Ti4MoAl [Cmmm] by anisotropic Eliashberg theory in r²SCAN -> superconducting transition temperature from anisotropic Eliashberg theory with the r2SCAN functional 1.3 K
tetragonal MnOsAl4 [P4/mmm] by r2SCAN -> total magnetic moment per atom 0.00 Bohr magnetons per atom
rhombohedral MnSc2GeO6 [R3] by r²SCAN+U -> computed E_g^dir 3.48 eV, bandgap calculated with spin–orbit coupling (SOC) 3.48 eV
tetragonal Ta7W2ReSb2 [P-4m2] by r²SCAN+rVV10 -> modulus of rigidity (G) 101 GPa, Young's modulus of elasticity 265 GPa
monoclinic InGa2N3 [Cc] by r2SCAN -> volumetric mass density 6.46 g/cm^3, energy relative to the most stable decomposition products 37 meV atom⁻¹, E_coh 4.15 eV atom⁻¹
monoclinic Ca6RuBi2(100) slab [P21/c] by r2SCAN -> E_surf 0.58 J m-2
Sr2LaBiAlO4 [P4/nmm], wavelength: 633, thickness: 10 by PBEsol -> minimum ħω_p over polarizations 0.01 eV, ratio of the two largest principal plasma energies (smaller/larger) 1, transparency bandwidth above the lowest plasmon energy 0.84 eV, reflectivity at 633 nm 11 %, plasmonic quality factor −ε_1/ε_2 at 633 nm 0.00, lightness L* 43
monoclinic Na2IrTaO6(001) slab [P21/c] by r2SCAN -> E_surf 1.20 J m-2
rhombohedral Cu3RuO6 [R-3] by r2SCAN -> bulk modulus B_0 172 GPa
triclinic Ta3V5O15 [P-1] by r²SCAN+U -> max. atomic moment 1.52 μB, μ_0M_s 0.46 T, energy advantage of parallel spin alignment over the best alternative arrangement 3 meV per magnetic atom
orthorhombic SrB2O4 [Pbca] by HSE06 -> computed band gap E_g 6.86 eV
tetragonal BaSrF4 [P4/mmm] by HSE06 -> computed band gap E_g 8.53 eV